DFT results

According to r²SCAN, the (100) surface of Ti2N (P42/mnm) (anti-rutile-type structure, 19.7 Å slab, relaxed in the 1×1 cell, cut between atomic planes 0.46 Å apart, with Ti outermost on both sides, for the outermost Ti atom) (remark: r2SCAN probably overstates the clean faces' magnetism) has an outward relaxation relative to the bulk-terminated position of -0.20 angstrom, an in-plane shift Δr∥ from the bulk lattice site of 0.12 angstrom, a q_Bader of 0.76 e, a shortest Ti-N interatomic distance of 1.988 angstrom and a local magnetic moment of 0.66 μB.

At the r²SCAN level, the nickel monoaluminide(210) surface (Pm-3m, cubic) (slab thickness 15.4 Å, surface cell 1×1, ions relaxed, plane spacing d = 0.64 Å at the cut, as-cut terminations Ni and Al, Ni side, Al atom at depth 1.74 Å (outermost atom at 0)) (remark: r2SCAN probably overstates the clean faces' magnetism) shows an outward relaxation relative to the bulk-terminated position of 0.01 angstrom, an in-plane shift Δr∥ from the bulk lattice site of 0.05 angstrom, a q_Bader of 1.85 e and a shortest Al-Ni interatomic distance of 2.353 angstrom.

According to r²SCAN, the ruthenium aluminide(311) surface (Pm-3m, cubic) (Al termination, Ru site 0.40 Å deeper than the outermost atom, 16.2 Å slab with Ru-terminated back face, cleaved at a 0.45 Å interplanar gap, geometry optimized with 1×1 periodicity) (remark: r2SCAN probably overstates the clean faces' magnetism) has an outward relaxation relative to the bulk-terminated position of -0.12 angstrom, an in-plane shift Δr∥ from the bulk lattice site of 0.11 angstrom, a q_Bader of -1.57 e, a shortest Ru-Al interatomic distance of 2.499 angstrom and a local magnetic moment of 0.66 μB.

At the GGA-PBEsol level, the ledge along [1-11] on the (110)-oriented surface of tungsten disilicide (C11b, (4 3 -1) vicinal surface with 13.7 Å wide terraces, unreconstructed monolayer-high step, PBEsol third-lowest-energy edge termination with chemical potentials halfway between their limits, lowest-coordination edge atom W, 5-fold, step 1 Si atom short of stoichiometry per period, mean of all 8-fold coordinated Si atoms (neighbours within 3.13 Å)) shows a displacement Δz from the ideal bulk site along the outward normal of the vicinal surface of 0.04 angstrom and an average relative bond-length change Δd/d_bulk of 0.5 %.